First-principles data

Compound, Case, Method, Remark, Result
OH-terminated α-cristobalite SiO2(101) bearing 4.9 single Si–OH groups per square nanometer, "Hf atom (in C6H15HfN2; bonded to 2 N and C, and to 2 O of the surface) of the adsorbed product of the step O-Hf(NEtMe)3* → O-Hf(NEtMe)(NMeCHMe)* + HNEtMe (earlier: Hf(NEtMe)4 binds at O-H and loses NEtMe as HNEtMe), areal coverage of 0.61 per square nanometer", HSE06 ΔSCF on r2SCAN+rVV10 geometries, not checked against measurements; the product may have lower forms; less sure for a transition metal in a compound, ΔE_B(Hf 4f7/2) relative to Hf with 4 N nearest neighbors in gas-phase Hf(NEtMe)4 0.70 eV
"HfO2(-111) (monoclinic, hydroxylated, 2.3 terminal OH nm⁻² + 2.3 bridging OH nm⁻²)", "surface Hf atom (bonded to 6 O, and to Cl of the adsorbate; 1.8 Å below the adsorbate-free surface's top heavy atom; one of 2 alike) beside the adsorbed product of the step O-H* + ZrCl4 → O-ZrCl3* + HCl, areal coverage of 0.76 per square nanometer", PBEsol ΔSCF on r2SCAN+rVV10 geometries, "its lab check passed, but had no case like this; the product may have lower forms; less sure for a transition metal in a compound", Hf 4f7/2 BE shift from the substrate signal 0.12 eV